Computed values

Compound; Case; Functional; Remark; Stable charge with the Fermi level at the VBM of β-Ga2O3 [e]; Stable charge with the Fermi level at the CBM of β-Ga2O3 [e]
an O vacancy near the interface of amorphous Al2O3 on β-Ga2O3(-201); 0.8 Å into the β-Ga2O3 from interface 2, at a site bonded to 3 Ga; TASK; "one site in one model; shallow levels aren't counted; includes a wider rearrangement of the stack"; 2; 0.00